Compound, Symmetry, Case, Functional, Remark, Electron affinity [eV]
Mg2Cd3S4Se(010) surface, Imm2, film 8.2 angstroms in thickness, HSE03, -, 3.70
CaMnOS(100) surface, Cmc21, film 5.6 angstroms in thickness, DFT-HSE06, not the ground state, 2.38